First-principles data

formula, system, functional, remark, result
GaP (F-43m) with S on 6.25% of the P sites (1.5×10²¹ cm⁻³), "periodic array of neutral dopants, at the undoped r2SCAN lattice, no spin-orbit coupling", TASK on r²SCAN geometries, not checked against measurements, impurity scattering potential for electrons (rms matrix element times cell volume) at q = 1.15 Å⁻¹ and 0.03 eV from the conduction band edge 82 eV Å³
P63mc GaN containing 1.2×10²¹ cm⁻³ of Y_Ga substitutional defects (2.78% of Ga sites), "periodic neutral impurities, r2SCAN lattice of the undoped host, spin-orbit coupling neglected", HSE06 on r²SCAN geometries, not checked against measurements, impurity scattering potential for electrons (rms matrix element times cell volume) at q = 0.61 Å⁻¹ and 1.21 eV from the conduction band edge 31 eV Å³
P63mc ZnO containing 2.6×10²¹ cm⁻³ of Ti_Zn substitutional defects (6.25% of Zn sites), "neutral-dopant supercell, cell held at the pristine r2SCAN lattice, mirror-only site symmetry, spin-orbit coupling omitted", TASK on r²SCAN geometries, "not checked against measurements; another form is close in energy, and other methods may prefer it", impurity scattering potential for electrons (rms matrix element times cell volume) at q = 0.60 Å⁻¹ and 1.05 eV from the conduction band edge 24 eV Å³
P-4m2 Si3Ge with 3.8×10²⁰ C atoms/cm³ occupying 1.04% of the Si positions, "ordered alloy, q = 0 dopants in a periodic supercell, 4 Si first neighbours, undoped-host r2SCAN lattice parameters, -42m site symmetry, scalar-relativistic", LAK on r²SCAN geometries, "not checked against measurements; another form is close in energy, and other methods may prefer it", impurity scattering potential for electrons (rms matrix element times cell volume) at q = 0.57 Å⁻¹ and 0.21 eV from the conduction band edge 63 eV Å³
"Ti-doped Ge (Fd-3m, 6.8×10²⁰ cm⁻³, 1.56 at.% substitutional Ti)", "periodically repeated neutral dopants, lattice constants fixed at the undoped r2SCAN values, no SOC, L-point conduction band edge", HSE06 on r²SCAN geometries, not checked against measurements, impurity scattering potential for electrons (rms matrix element times cell volume) at q = 0.96 Å⁻¹ and 0.02 eV from the conduction band edge 93 eV Å³
Zn2SnO4 (P4122) with H on 3.12% of the O sites (1.5×10²¹ cm⁻³), "periodic array of neutral dopants, site beside 3 Zn and 1 Sn, at the undoped r2SCAN lattice, site symmetry 1, no spin-orbit coupling", TASK on r²SCAN geometries, not checked against measurements, impurity scattering potential for electrons (rms matrix element times cell volume) at q = 0.81 Å⁻¹ and 1.69 eV from the conduction band edge 170 eV Å³
"3C-SiC:O (F-43m, 1.56% of Si sites, [O] = 7.6×10²⁰ cm⁻³)", "neutral dopant superlattice, r2SCAN cell parameters of the undoped host, mm2 (C2v) symmetry at the dopant, SOC excluded", r²SCAN, not checked against measurements, impurity scattering potential for electrons (rms matrix element times cell volume) at q = 1.44 Å⁻¹ and 0.00 eV from the conduction band edge 27 eV Å³
GaAlAs2 in the P-4m2 structure with 6.25% Se occupancy of the As sublattice (1.4×10²¹ cm⁻³), "atomically ordered alloy, neutral dopants on a regular lattice, r2SCAN cell of the dopant-free crystal, SOC off", HSE06 on r²SCAN geometries, not checked against measurements, impurity scattering potential for electrons (rms matrix element times cell volume) at q = 1.11 Å⁻¹ and 0.00 eV from the conduction band edge 44 eV Å³
P63mc ZnO containing 1.2×10²¹ cm⁻³ of P_Zn substitutional defects (2.78% of Zn sites), "neutral-dopant supercell, cell held at the pristine r2SCAN lattice, mirror-only site symmetry, spin-orbit coupling omitted", HSE06 on r²SCAN geometries, "not checked against measurements; another form is close in energy, and other methods may prefer it", impurity scattering potential for electrons (rms matrix element times cell volume) at q = 0.60 Å⁻¹ and 1.05 eV from the conduction band edge 160 eV Å³
heavily doped InSb (F-43m) with 3.12% substitution of In by Ga ([Ga] = 4.5×10²⁰ cm⁻³), "non-SOC calculation, ordered array of charge-neutral dopants, undoped r2SCAN+rVV10 cell parameters", HSE06 on r²SCAN geometries, not checked against measurements, impurity scattering potential for electrons (rms matrix element times cell volume) at q = 0.83 Å⁻¹ and 0.74 eV from the conduction band edge 83 eV Å³
MgZnO2 (Pmc21) with H on 3.12% of the O sites (1.3×10²¹ cm⁻³), "ordered alloy, periodic array of neutral dopants, site beside 2 Mg and 2 Zn, at the undoped r2SCAN lattice, site symmetry m, no spin-orbit coupling", TASK on r²SCAN geometries, "not checked against measurements; another form is close in energy, and other methods may prefer it", impurity scattering potential for electrons (rms matrix element times cell volume) at q = 0.74 Å⁻¹ and 1.26 eV from the conduction band edge 200 eV Å³
β-Ga2O3 (space group C2/m) doped with 6.3×10²⁰ cm⁻³ La substituting for 1.67% of the Ga, "r2SCAN cell dimensions of the dopant-free crystal, periodic neutral dopants on 6-coordinate sites with O ligands, spin-orbit effects excluded", LAK on r²SCAN geometries, not checked against measurements, impurity scattering potential for electrons (rms matrix element times cell volume) at q = 0.56 Å⁻¹ and 0.92 eV from the conduction band edge 32 eV Å³
In2O3 in the Ia-3 structure with 1.56% substitution of In by Si (4.8×10²⁰ cm⁻³), "neutral dopant in a periodic supercell, site coordinated by 6 O, undoped r2SCAN lattice parameters, site symmetry -3, without SOC", r²SCAN, "not checked against measurements; another form is close in energy, and other methods may prefer it", impurity scattering potential for electrons (rms matrix element times cell volume) at q = 0.54 Å⁻¹ and 0.99 eV from the conduction band edge 8 eV Å³
"c-SrTiO3:Zr (Pm-3m) with Zr_Ti on 6.25% of Ti sites, 1.0×10²¹ cm⁻³", "periodic neutral impurities, r2SCAN lattice of the undoped host, spin-orbit coupling neglected", HSE06 on r²SCAN geometries, not checked against measurements; forms that distort the whole host were lower, impurity scattering potential for electrons (rms matrix element times cell volume) at q = 0.80 Å⁻¹ and 0.09 eV from the conduction band edge 69 eV Å³
P63mc GaN containing 2.7×10²¹ cm⁻³ of Ti_Ga substitutional defects (6.25% of Ga sites), "neutral-dopant supercell, cell held at the pristine r2SCAN lattice, mirror-only site symmetry, spin-orbit coupling omitted", r²SCAN, "not checked against measurements; another form is close in energy, and other methods may prefer it; dopant states pin the Fermi level, so the carrier count is an estimate", impurity scattering potential for electrons (rms matrix element times cell volume) at q = 0.61 Å⁻¹ and 1.21 eV from the conduction band edge 33 eV Å³
"AlAs:Se (F-43m, [Se] = 1.4×10²¹ cm⁻³, 6.25% of the As sublattice)", "periodic neutral impurities, r2SCAN lattice of the undoped host, spin-orbit coupling neglected", LAK on r²SCAN geometries, not checked against measurements, impurity scattering potential for electrons (rms matrix element times cell volume) at q = 1.11 Å⁻¹ and 0.00 eV from the conduction band edge 50 eV Å³
"substitutionally doped 2H-MoS2 (P63/mmc, O on S, site fraction 6.25%, N_O = 2.3×10²¹ cm⁻³)", "non-SOC calculation, bulk layered phase, ordered array of charge-neutral dopants, undoped lattice constants from r2SCAN+rVV10", r²SCAN on r²SCAN+rVV10 geometries, not checked against measurements, impurity scattering potential for electrons (rms matrix element times cell volume) at q = 1.14 Å⁻¹ and 0.02 eV from the conduction band edge 14 eV Å³
heavily doped GaP (F-43m) with 3.12% substitution of P by O ([O] = 7.7×10²⁰ cm⁻³), "periodic neutral impurities, r2SCAN lattice of the undoped host, spin-orbit coupling neglected", LAK on r²SCAN geometries, not checked against measurements, impurity scattering potential for electrons (rms matrix element times cell volume) at q = 1.15 Å⁻¹ and 0.03 eV from the conduction band edge 30 eV Å³
"GaSb:Te (F-43m, [Te] = 1.1×10²¹ cm⁻³, 6.25% of the Sb sublattice)", "non-SOC calculation, ordered array of charge-neutral dopants, undoped r2SCAN+rVV10 cell parameters", HSE06 on r²SCAN geometries, not checked against measurements, impurity scattering potential for electrons (rms matrix element times cell volume) at q = 1.03 Å⁻¹ and 0.17 eV from the conduction band edge 42 eV Å³
rutile GeO2 (P42/mnm) with Sn on 4.17% of the Ge sites (1.5×10²¹ cm⁻³), "periodic array of neutral dopants, at the undoped r2SCAN lattice, no spin-orbit coupling", LAK on r²SCAN geometries, not checked against measurements, impurity scattering potential for electrons (rms matrix element times cell volume) at q = 0.73 Å⁻¹ and 1.54 eV from the conduction band edge 3 eV Å³
ZnO (space group P63mc) with 1.39% B occupancy of the Zn sites (5.9×10²⁰ B atoms per cm³), "periodic neutral impurities, r2SCAN lattice of the undoped host, spin-orbit coupling neglected", LAK on r²SCAN geometries, not checked against measurements, impurity scattering potential for electrons (rms matrix element times cell volume) at q = 0.40 Å⁻¹ and 0.54 eV from the conduction band edge 71 eV Å³
"ZnTe:Al (F-43m, [Al] = 1.1×10²¹ cm⁻³, 6.25% of the Zn sublattice)", "non-SOC calculation, ordered array of charge-neutral dopants, undoped r2SCAN+rVV10 cell parameters", r²SCAN, not checked against measurements, impurity scattering potential for electrons (rms matrix element times cell volume) at q = 1.03 Å⁻¹ and 0.39 eV from the conduction band edge 32 eV Å³
InAs (F-43m) with P on 1.56% of the As sites (2.8×10²⁰ cm⁻³), "periodic array of neutral dopants, at the undoped r2SCAN+rVV10 lattice, no spin-orbit coupling", LAK on r²SCAN geometries, not checked against measurements, impurity scattering potential for electrons (rms matrix element times cell volume) at q = 0.45 Å⁻¹ and 1.25 eV from the conduction band edge 15 eV Å³
"ZnSe:Br (F-43m, [Br] = 1.4×10²¹ cm⁻³, 6.25% of the Se sublattice)", "periodic neutral impurities, r2SCAN lattice of the undoped host, spin-orbit coupling neglected", LAK on r²SCAN geometries, not checked against measurements, impurity scattering potential for electrons (rms matrix element times cell volume) at q = 1.11 Å⁻¹ and 1.25 eV from the conduction band edge 28 eV Å³